DFT results

compound  system  method  remark  Δ‡G at 25 °C (greatest increase from the reactants or any preceding local minimum) [kJ/mol]  log10 of the Eyring rate constant per bond (s⁻¹) at 25 °C and 1 M etchant
wet chemical oxidation of the In-As bond in InAs (cluster model In(OH)$_{2}$(H$_{2}$O)-AsH$_{2}$) by aqueous H$_{2}$O$_{2}$  stepwise oxidation, etchant concentration 1 mol/L, no extra explicit H2O  r2SCAN-D4/SMD//B3LYP-D4  this method missed its lab check; B3LYP-D4 and ωB97M-V disagree, so the saddle may be misplaced; the metal has fewer neighbors than in many solids, so may react far more easily than its film; the metal may hold too few waters; ωB97M-V's barriers on metals are below measured ones  72.2  0.1